Calculated properties

We ran HSE12 on Br<sub>2</sub>CsF<sub>4</sub>RbTe [I-4m2] and found that its energy of mixing from Rb2TeF4Br2 and Cs2TeF4Br2 in the I4/mmm structure is 2.565 meV/atom.